formula & case & functional & remark & segregation energy from an interstitial site in bulk CuAl2 (negative if bound) (most stable site) [eV] \\
\hline
interstitial B at the coincidence heterointerface joining Al-terminated θ-phase CuAl$_2$(001) to N-terminated WC-structured TaN(0001) & one solute atom per 1.08 nm², with TaN strained 0.1% and -3.7% to fit a 3:15 surface-cell match at 15° rotation & PBEsol & not checked against measurements; an idealized interface, with no sites tried inside the TaN & -0.69 \\